Calculated properties

| compound | case | theory | remark | thermochemical onset at 0 K [eV] |
|---|---|---|---|---|
| gas-phase EI fragmentation SnF3I + e⁻ → [SnF2I]⁺ + F + 2e⁻ | - | CCSD(T)//ωB97X-D3(BJ) | not checked against measurements | 13.53 |
| electron-impact ion-pair formation from gas-phase Zn(OH)2 yielding Zn(OH)⁺ and OH⁻ | - | r2SCAN-D4//ωB97X-D3(BJ) | not checked against measurements | 11.33 |
| gas-phase dissociative ionization e⁻ + OEt → C2H5⁺ + O + 2 e⁻ | parent molecule: ethoxyl radical | CCSD(T)//ωB97X-D3(BJ) | not checked against measurements; a structure keeps a stray imaginary mode | 11.97 |
| electron-impact ion-pair formation from gas-phase SbO(OH)2 yielding SbO(OH)⁺ and OH⁻ | - | PBE0-D3(BJ)//ωB97X-D3(BJ) | not checked against measurements | 9.98 |